GaRu2Hf (P4/mmm) by r²SCAN -> calculated density 12.39 g/cc, mean nearest-neighbor separation 2.697 Å, lattice parameter a 4.342 Å, unit cell dimension c 3.202 Å, average distance from the Ga site to its 8 nearest neighbors 2.697 Å
AlBiSe2 (C2/c) by r²SCAN -> calculated density 6.490 g/cc, mean nearest-neighbor separation 2.621 Å, lattice parameter a 17.32 Å, cell parameter along the b axis 3.682 Å, unit cell dimension c 6.370 Å, conventional unit-cell parameter β 97.08 deg
Ti2SrKO6 (P4/mmm) by GGA-PBEsol -> calculated density 4.452 g/cc, mean nearest-neighbor separation 2.109 Å, lattice parameter a 5.519 Å, unit cell dimension c 3.899 Å, average distance from the Ti site to its 6 nearest neighbors 1.951 Å
TaLaCa2O6 (C2/m) by r²SCAN -> calculated density 5.764 g/cc, mean nearest-neighbor separation 2.102 Å, lattice parameter a 9.951 Å, cell parameter along the b axis 5.896 Å, unit cell dimension c 5.799 Å, conventional unit-cell parameter β 122.9 deg
V3WC4 (Amm2) by r²SCAN -> calculated density 6.822 g/cc, mean nearest-neighbor separation 1.957 Å, lattice parameter a 3.206 Å, cell parameter along the b axis 6.435 Å, unit cell dimension c 9.078 Å, average distance from the V site to its 4 nearest neighbors 1.956 Å
VNbC (R3m) by r²SCAN -> calculated density 6.837 g/cc, mean nearest-neighbor separation 2.072 Å, lattice parameter a 3.055 Å, unit cell dimension c 14.05 Å, average distance from the V site to its 3 nearest neighbors 2.015 Å
Nb3ZrS8 (P-3m1) by r2SCAN+D3(BJ) -> calculated density 4.331 g/cc, mean nearest-neighbor separation 2.485 Å, lattice parameter a 6.876 Å, unit cell dimension c 5.866 Å, average distance from the Nb site to its 6 nearest neighbors 2.482 Å
Ge3Sn5 (R3m) by r²SCAN -> calculated density 5.490 g/cc, mean nearest-neighbor separation 2.670 Å, lattice parameter a 4.421 Å, unit cell dimension c 43.51 Å, average distance from the Sn site to its 4 nearest neighbors 2.748 Å
In2Cu2IrPdZr2 (P-4m2) by r²SCAN -> calculated density 10.21 g/cc, mean nearest-neighbor separation 2.782 Å, lattice parameter a 4.578 Å, unit cell dimension c 6.505 Å, average distance from the Ir site to its 8 nearest neighbors 2.801 Å
HgCd5Se4Te2 (P3m1) by r²SCAN -> calculated density 5.945 g/cc, mean nearest-neighbor separation 2.701 Å, lattice parameter a 4.445 Å, unit cell dimension c 21.77 Å, average distance from the Hg site to its 4 nearest neighbors 2.697 Å
BaSrIn2 (P4/mmm) by r²SCAN -> calculated density 5.228 g/cc, mean nearest-neighbor separation 3.536 Å, lattice parameter a 4.208 Å, unit cell dimension c 8.154 Å, average distance from the In site to its 14 nearest neighbors 3.850 Å
SrCuGe2Si (I4mm) by r²SCAN -> calculated density 5.622 g/cc, mean nearest-neighbor separation 2.608 Å, lattice parameter a 4.390 Å, unit cell dimension c 9.948 Å, average distance from the Cu site to its 5 nearest neighbors 2.478 Å
Al4InN2As3 (I-4m2) by r²SCAN -> calculated density 4.464 g/cc, mean nearest-neighbor separation 2.192 Å, lattice parameter a 3.709 Å, unit cell dimension c 25.71 Å, average distance from the In site to its 4 nearest neighbors 2.545 Å
OsNaCsO4 (I-4) by r²SCAN -> calculated density 4.163 g/cc, mean nearest-neighbor separation 2.055 Å, lattice parameter a 6.378 Å, unit cell dimension c 8.043 Å, average distance from the Na site to its 4 nearest neighbors 2.323 Å
AlCoIrTi (F-43m) by r²SCAN -> calculated density 10.07 g/cc, mean nearest-neighbor separation 2.594 Å, lattice parameter a 5.992 Å, average distance from the Ti site to its 8 nearest neighbors 2.594 Å
WCa2S5 (C2) by r²SCAN -> calculated density 3.323 g/cc, mean nearest-neighbor separation 2.403 Å, lattice parameter a 12.01 Å, cell parameter along the b axis 5.632 Å, unit cell dimension c 7.778 Å, conventional unit-cell parameter β 126.3 deg